Simulation summary

rev-vdW-DF2//r²SCAN+rVV10 predicts that the reaction H2S(g) → SH* + H* (dissociative adsorption; SH goes to the Ga atom and H to the As atom) at a threefold atom at the trench's edge and the dimer atom that it bears (bare Ga and bare As) on clean GaAs(001)-β2(2×4) (2.55 nm² cell) (remark: r2SCAN+rVV10 missed its lab check on barriers) has an E_a (relative to the adsorbed state) of 0.73 eV, an energy of the transition state above the separated reactants of 0.07 eV and a ΔE‡_rev of 0.91 eV.
HSE06 (partly with r²SCAN force constants) + T-matrix and Boltzmann transport predicts that Fe on a lattice site in diamond (C) (neutral) (remark: the same calculation in r2SCAN missed its lab check; from a small supercell, whose images affect the defect strongly) has a critical defect concentration for a 10% drop in κ_L at 300 K of 1.4e+18 cm⁻³ and a critical defect concentration for a 50% drop in κ_L at 300 K of 2.4e+19 cm⁻³.
PBEsol ΔSCF on r²SCAN geometries gives P on Si's site next to interstitial O in beta-Si3N4 [P63/m] (charge -1, atom: P with 1 O at 1.49 Å and 3 N at 1.66 to 1.69 Å, part of the defect) (remark: such values missed their lab check, which had only other elements) a P 2p core-level binding energy shift relative to substitutional P on the Si site in charge state +1 of -1.70 eV.
B2GP-PLYP-D3(BJ)//ωB97X-D3(BJ) predicts that gaseous ClO (name: chlorine monoxide) has an adiabatic ionization potential of 10.72 eV and an adiabatic electron affinity E_ea of 2.25 eV.
PBEsol + Kubo-Greenwood predicts that randomly distributed substitutional Cl on N sites in tetragonal W₂N [I4₁/amd] (12.0 per 100 lattice sites, or 36% of the N sites, atoms at rest, averaged over directions) (remark: not checked against measurements; the lattice partly rebuilt itself on relaxing; a cell changed shape, which a film might not allow; not fully relaxed) has a residual (zero-temperature) resistivity of 187 μΩ·cm and a ρ_res/c (c = defect concentration) of 16 μΩ cm per % of sites.
transition-state theory on rev-vdW-DF2//r²SCAN+rVV10 predicts that the reaction F* + BuSH → SBu* + HF (BuSH = butanethiol) on amorphous HfO₂ bearing 6.7 fluorine atoms per square nanometer (1.19 nm² cell, gas at 10 Pa) (remark: not checked against measurements; one patch of a glass that a learned potential made; other bonds change too; the slab has a lower form) has an E_A (Arrhenius) for volatile product desorption at 250 °C of 1.06 eV and a log10 of the rate coefficient for desorption of the gaseous product in s⁻¹ at 250 °C of 6.0.
r²SCAN gives a C interstitial defect neighboring a H interstitial defect in Si (charge 0, C1 symmetry, local vibrational mode: the 6th highest of 7) a Δω_harm (¹²C→¹³C at defect C) of -2.6 cm-1.
r²SCAN with HSE06 band edges predicts that Si substituting for Y in monoclinic YAl₃N₄ [Cm] (an ordered alloy) (remark: this method missed its lab check) has an upper limit of the stable charge-state range of 1 e and a lowest thermodynamically stable charge state of 0.00 e.